Computed values

[r²SCAN] ordered Mg₀.₂₅Zn₀.₇₅Se in P4̄3m, Zr(Mg), ordered phase of the alloy: nearest-neighbour Zr–Se distance, charge state +2 = 2.55 Å, off-center distance of the Zr dopant, charge state +2 = 0.01 Å, nearest-neighbour Zr–Se distance, charge state +1 = 2.61 Å, off-center distance of the Zr dopant, charge state +1 = 0.01 Å, nearest-neighbour Zr–Se distance, charge state 0 = 2.65 Å, off-center distance of the Zr dopant, charge state 0 = 0.01 Å